Within rev-vdW-DF2//r²SCAN+rVV10, the etch step (*Ge)2SiF2 + HF(g) → (*Ge)SiF3 + *GeH (HF breaking the Si-Ge back bond; once the site has reacted with 1 F2) on Si0.5Ge0.5(100)-(2×1), with one F on each dimer atom (at a site where one Si atom starts bonded to F at 1.58, F at 1.59, Ge at 2.37, Ge at 2.37 Å, 1.22 nm² cell) (remark: r2SCAN+rVV10 missed its lab check on barriers; one random arrangement of the alloy) is found to have an activation energy from the adsorbed state of 1.35 eV, an apparent activation barrier relative to the separated reactants of 0.91 eV and a reverse barrier of 1.81 eV.